Calculations on Rh2Co4Ni (No. 44) with GGA-PBE yield an a-axis length of 2.594 Å, a unit cell dimension b of 3.590 Å, a unit-cell edge length c of 18.01 Å, a ρ of 9.908 g/cm³, a ⟨dNN⟩ of 2.467 Å and a shortest interatomic distance of 2.414 Å.

With r²SCAN, we obtain for ordered NbWS0.5Se3.5 (No. 6) a N(E) within ~0.4 eV of EF of 0.374 states/eV per atom.

Calculations on AlIn2Ga3As6 (No. 157) with HSE06+D4 yield a theoretical Eg of 0.92 eV.

Calculations on Mo (Im-3m) with r²SCAN yield a N(E) within ~0.4 eV of EF of 0.594 states/eV per atom, a Voigt–Reuss–Hill shear modulus of 123.2 GPa, a Young's modulus E in the Hill approximation of 321.0 GPa, a C11 of 487.3 GPa, a C12 of 164.1 GPa and a C44 of 102.6 GPa. In experiments on it, the shear modulus is 117 GPa (297 K), the Young's modulus is 324 GPa (bcc), the C11 is 463.7 GPa (single crystal, 273 K), the C12 is 176 GPa (bcc) and the C44 is 108 GPa (single crystal).